The ligand transfer F* + AlCl3 → Cl* + AlFCl2, which hands Cl to a top Zr atom (originally bonded to 5 F and 3 O) on fluorinated monoclinic ZrO2(-111), with 18.0 F per nm² (1.33 nm² cell) was studied in r²SCAN+rVV10 (remark: the starting site has a lower form; the surface is metastable, as it has a lower form), where its length of the newly formed Cl-Zr bond in the product equals 2.36 Å.

Within r²SCAN+rVV10, the ligand transfer F* + AlCl(CH3)2 → Cl* + AlF(CH3)2, which hands Cl to a top Zr atom (originally bonded to 6 F; already with 1 Cl in place of as many F) on β-ZrF4 (100) surface (periodic surface cell, 1.54 nm² in area) is found to have a length of the newly formed Cl-Zr bond in the product of 2.40 Å.